DFT results

HfO2 (Pca21), F on O's site next to Ti on Hf's site, charge -1, spin 1, on the O site with 3 Hf at a mean 2.10 Å, about C1 symmetry, nucleus: Hf with 7 O at 2.06 to 2.23 Å, 3.32 Å from the atom with the most spin by r2SCAN on HSE06 geometries (remark: the electron may be partly the host's own) → net spin on the atom (in its Voronoi cell) 0.017 electrons